Calculated properties

The (100) surface of YScN2 [P4/nmm] (6.7 Å film) was studied in DFT-HSE06, where its calculated smallest direct gap equals 1.826 eV.
Within DFT (LDA), WPI [P6₃mc, #186] (remark: doubtful: it includes the strain energy of another functional's geometry) is found to have a formation energy of -0.06 eV per atom.
Within DFT (LDA), a Se atom occupying a P lattice site in Al₃PAsSb [P3m1, #156] (sublattice concentration 1/4) (remark: doubtful) is found to have a net spin moment of the cell of 0.179 μB and a largest spin moment on one atom of 0.006 μB.
The (100) facet of ordered PdGe₀.₅Si₀.₅ [Pmn2₁, #31] (3.5 Å thick film) was studied in DFT-PBE, where its density of states within about 0.2 eV of the Fermi level equals 0.416 states/eV per atom.
Within DFT-PBE, Mg16In2Al3Sn3 [P1] (far pair) is found to have a density of states within about 0.4 eV of the Fermi level of 0.414 states/eV per atom and an interaction energy of the pair (negative for attraction) of -0.034 eV.
Mg2Zn4S3Te3 [P3m1] was studied in DFT-PBEsol, where its lattice constant a equals 4.126 Å and its lattice constant c equals 20.14 Å.
TeSe5 [C2] was studied in PBE+D3(BJ), where its shear modulus (Hill average) equals 20.12 GPa, its Young's modulus (Hill average) equals 49.31 GPa and its Poisson's ratio (Hill average) equals 0.225.
hexagonal V₅Si₃ was studied in DFT-PBE, where its density of states within about 0.4 eV of the Fermi level equals 0.951 states/eV per atom, its spin polarisation near the Fermi level equals 1.14 % and its largest spin moment on one atom equals 0.249 μB.